Computed values

[r²SCAN] monoclinic Al7BN8 (Cm, No. 8), cerium substituting for boron (Ce_B), atomically ordered alloy (remark: may be far off, from a poor partition): net atomic charge of Ce from Bader analysis, defect charge state +1 = 2.06 e, net atomic charge of Ce from Bader analysis, defect charge state 0 = 1.81 e, net atomic charge of Ce from Bader analysis, defect charge state -2 = 1.77 e